Q: What does OFR2 give for a neutral Vac_La center in BaMg₂LaCo (P4/mmm) (30-atom host supercell)?
A: The mean density of states in a window of roughly ±0.4 eV centred on EF is 0.810 states/eV per atom.

Task: estimate the r2SCAN meta-GGA result for Sc₄SbTeSeS (P2/m).
Answer: Se–neighbour distance averaged over the 6 closest atoms 2.761 Å and S–neighbour distance averaged over the 6 closest atoms 2.606 Å

Task: estimate the r2SCAN meta-GGA result for a neutral Cuᵢ center in InGa₄AsSb₄ (Cm) (30-atom host supercell).
Answer: largest atomic shift in the host crystal 0.071 Å

Task: estimate the HSE06 hybrid DFT result for Cu₂HgSnS₂Te₂ (C2).
Answer: mean density of states in a window of roughly ±0.4 eV centred on EF 0.020 states/eV per atom

Q: What does vdW-DF2 give for a (100)-oriented Ag₃CuIn surface (Pnma) (13.9 Å thick)?
A: The E_vac − EF is 4.6 eV.

Task: estimate the DD-r²SCANH result for Sc₂GaAlN₄ (Pm).
Answer: calculated max. energy gap near EF 4.265 eV and calculated E_gap (HOMO-LUMO) 4.265 eV

Q: What does DFT-LDA give for As substituting for N in Sc3GeN2 (P63/mmc) (1 in 12)?
A: The mean density of states in a window of roughly ±0.4 eV centred on EF is 0.219 states/eV per atom.

Q: What does DFT-LDA give for a neutral Ga_Mg center (12-fold site) in Mg₄CuGa (C2/c) (24-atom host supercell)?
A: The mean density of states in a window of roughly ±0.4 eV centred on EF is 0.356 states/eV per atom.